Calculated properties

r²SCAN predicts that N-doped Si3Ge (P-4m2, 1.56% of Ge sites substituted, 1.9×10²⁰ cm⁻³) (ordered alloy, periodic array of neutral dopants, at the undoped r2SCAN lattice, a competing form, site symmetry -42m) (remark: not checked against measurements) has an energy relative to the preferred form with site symmetry m of 0.30 eV, an average N nearest-neighbor distance of 2.034 Å and a N off-center displacement of 0.00 Å.